Computed values

At the r²SCAN+U level, NaV2O4 (Pmmn) (remark: the magnetic order is undecided) shows a magnetization M of 0.43 μ_B/atom.